Computed values

Nb3Hf2C2N3 [R3m], P = 6 GPa / r2SCAN (remark: doubtful: two programs disagree under PBEsol) / unit-cell parameter c 38.51 angstrom
ZrSnS4 [P2/m], +2% uniaxial strain along [001] / PET-OMAD-S+D3(BJ) (machine-learned potential) / energy relative to the unstrained structure 2.510 meV/atom / σ (uniaxial, tension positive) 1.923 GPa
rock-salt NbC [Fm-3m], +2.25% biaxial strain in the (001) plane, other dimensions held / MEAM (force field) / energy relative to the unstrained structure 27.09 meV/atom / average in-plane stress (σ_xx + σ_yy)/2 (tensile > 0) 15.27 GPa
CaSnPbCl6 [P312] / HSE06@PBE / calculated E_g^dir 3.743 eV
CoMnAsBr [P3m1], P = 4 GPa / SevenNet-l3i5 (machine-learned potential) / V/N 15.3 Å³/atom
YLiS2 [R-3m] / PET-MAD-S 1.6 (machine-learned potential) / incompressibility 50 GPa
TiCu4S4 [I-42m], biaxial ε_∥ = -3%, (001) plane / LDA / energy relative to the unstrained structure 12.66 meV/atom / average in-plane stress (σ_xx + σ_yy)/2 (tensile > 0) -4.245 GPa
Ni3Ti [Pm-3m], using the FeNi3 cell parameters / PBEsol / min. optical phonon freq. at Γ (imag. as negative) 228.7 1/cm
Sc3C2I [P-3m1] / TASK / conduction-band effective mass 0.58 m₀
LuBi2O4Cl [P4/mmm], -1% biaxial strain in the (001) plane / HSE06@PBE / calculated bandgap 2.64 eV
wurtzite AlSb, biaxial ε_∥ = +1%, (11-20) plane / PBE (remark: doubtful) / ε_s 13.3 [experiment: unstrained AlSb (F-43m): static permittivity = 11 (300 K)]
PtPdIr2Si4 [Pm] / LAK (remark: doubtful: it includes the strain energy of another functional's geometry) / enthalpy of formation -0.63 eV/atom
Zr2As2ClBr, sheet / LDA (remark: doubtful) / electron affinity χ 3.97 eV
Sr3PBi [P-6m2] / r2SCAN / V/N 43.1 Å³/atom
ordered Mg0.5Cd0.5Te [R3m], biaxial ε_∥ = -2%, (0001) plane / PBEsol / unit cell dimension a 4.487 angstrom / unit-cell parameter c 22.74 angstrom / crystal density 4.925 g/cm³ / average nearest-neighbor distance 2.775 angstrom / min. Te–1NN distance 2.763 angstrom / longest Te–neighbour distance in the first coordination sphere 2.801 angstrom
SnCoCuPd [P3m1] / PBEsol / V/N 15.8 Å³/atom
ordered Cd0.5Hg0.5S [Cm] / PBEsol / enthalpy of formation -0.40 eV/atom
β-GaLiO2, biaxial ε_∥ = -0.5%, (010) plane / PBE / longest Li–neighbour distance in the first coordination sphere 2.004 angstrom / strain component in the direction normal to (010) 0.425 %
Bi2ScAlO6 [P4/mmm], at 4 GPa / TPSS / V/N 11.7 Å³/atom
ordered Hf0.75Ti0.25N [Pm-3m] / PBEsol / enthalpy of formation -1.87 eV/atom
NiIr2HfSi4 [Pm], biaxial ε_∥ = -0.8%, (010) plane / PBEsol / average DOS within approximately ±0.2 eV of the Fermi level 0.506 states/eV per atom
GaNiTl2F7 [Imma] / PBE+U / V/N 15.7 Å³/atom
ordered TiSi0.5Ge0.5 [Pmmm], biaxial ε_∥ = +1.5%, (001) plane / PET-MAD-S 1.6 (machine-learned potential) / energy relative to the unstrained structure 4.648 meV/atom / average in-plane stress (σ_xx + σ_yy)/2 (tensile > 0) 3.174 GPa
ordered Sn0.3Si0.2Ge0.5 [R3m], uniaxial strain ∥ [0001]: +1.6% / MACE-MPA-0 (machine-learned potential) / energy relative to the unstrained structure 1.688 meV/atom / σ (uniaxial, tension positive) 1.294 GPa
ordered HfSe0.75S1.25 [P3m1] / PBE+D3(BJ) / crystal density 6.807 g/cm³ / average nearest-neighbor distance 2.571 angstrom / unit cell dimension a 7.293 angstrom / unit-cell parameter c 5.886 angstrom
MnNa3O3 [P2_1/c] / r2SCAN / maximum atom-resolved spin moment 3.560 μB
Zr2CN [P4/mmm] / PBE / unit cell dimension a 3.292 angstrom / unit-cell parameter c 4.651 angstrom / crystal density 6.870 g/cm³ / average nearest-neighbor distance 2.325 angstrom / min. N–1NN distance 2.325 angstrom / longest N–neighbour distance in the first coordination sphere 2.327 angstrom
HgPbSeTe [P3m1] / LDA / crystal density 7.352 g/cm³ / average nearest-neighbor distance 2.781 angstrom / unit cell dimension a 4.329 angstrom / unit-cell parameter c 8.549 angstrom / average distance from the Hg site to its 4 nearest neighbors 2.685 angstrom
MgCaB8 [Pmn2_1], biaxial ε_∥ = -1%, (001) plane / PBE / longest B–neighbour distance in the first coordination sphere 1.872 angstrom / strain component in the direction normal to (001) 0.488 %
pyrochroite MnH2O2 [P-3m1] / HSE06 (remark: not the ground state) / net magnetic moment μ 1.00 μB per atom
TaLuO4 [P2/c] / PBE / min. Lu–1NN distance 2.187 angstrom / longest Lu–neighbour distance in the first coordination sphere 2.296 angstrom
Bi2MnCa [P4/nmm], biaxial ε_∥ = -3%, (110) plane / PBEsol / strain component in the direction normal to (110) 1.665 %